Calculated properties

- (10-10)-oriented hexagonal GdTa7O19 surface [P-6c2, #188]: r2SCAN surface energy 1.21 J/m2
- (10-11)-oriented trigonal K3Nb3O6(BO3)2 surface [P31m, #157]: r2SCAN (remark: may be polar) surface energy 1.13 J/m2
- (01-12)-oriented rhombohedral perovskite BiAlO3 surface: r2SCAN surface energy 0.88 J/m2
- (112)-oriented triclinic CuGaGeSiAsP3 surface [P1, #1]: r2SCAN (remark: may be polar) surface energy 1.05 J/m2
- (0001)-oriented rhombohedral PtBe4Al surface [R-3m, #166], another cut: r2SCAN surface energy 1.65 J/m2
- (20-21)-oriented hexagonal Au2In3 surface [P63/mmc, #194]: r2SCAN surface energy 0.74 J/m2
- CsZnInAs2 [C2/m], (100) surface: r2SCAN+rVV10 (remark: may be polar) surface energy 0.78 J/m2
- (110)-oriented chalcopyrite-type NaPN2 surface: r2SCAN surface energy 1.55 J/m2
- (122)-oriented orthorhombic MgZnSe2 surface [Pmn21, #31]: r2SCAN+rVV10 surface energy 0.59 J/m2
- (10-10)-oriented trigonal Mg2WBe3C4 surface [P-3m1, #164]: r2SCAN surface energy 1.85 J/m2
- orthorhombic LiHfO(AsO4) [Pnma, #62], (101) face: r2SCAN surface energy 0.98 J/m2
- (10-17)-oriented rhombohedral K4Sn2Sb2BrCl surface [R3m, #160]: r2SCAN+rVV10 (remark: may be polar) surface energy 0.44 J/m2
- (102)-oriented chalcopyrite BeGeAs2 surface: r2SCAN surface energy 0.97 J/m2
- (001)-oriented orthorhombic CTe2 surface [Cmce, #64]: r2SCAN+rVV10 surface energy 0.16 J/m2
- (12-2)-oriented monoclinic CaCo2O4 surface [P21/m, #11], no spin: r2SCAN+rVV10 surface energy 1.59 J/m2
- GaSb [Pbam], (100) surface: r2SCAN+rVV10 surface energy 0.51 J/m2
- (10-12)-oriented hexagonal YAlGe surface [P63/mmc, #194]: r2SCAN surface energy 0.98 J/m2
- MgZn2O3 [P3m1], (10-10) surface: r2SCAN surface energy 1.25 J/m2
- (031)-oriented orthorhombic OF2 surface [Aea2, #41]: r2SCAN+rVV10 surface energy 0.09 J/m2
- (21-30)-oriented hexagonal BaNiO3 surface [P63cm, #185], no spin: LDA (remark: may be polar) surface energy 0.92 J/m2
- (010)-oriented orthorhombic Cu2ZnBSe3Cl surface [Pmn21, #31]: r2SCAN surface energy 0.23 J/m2
- (331)-oriented cubic TmH2 surface: PBEsol surface energy 1.29 J/m2
- (01-13)-oriented trigonal ZrTaAsS surface [P3m1, #156]: r2SCAN+rVV10 surface energy 2.17 J/m2
- (010)-oriented monoclinic K2CuHgSiAs3 surface [Pm, #6]: r2SCAN+rVV10 (remark: may be polar) surface energy 0.62 J/m2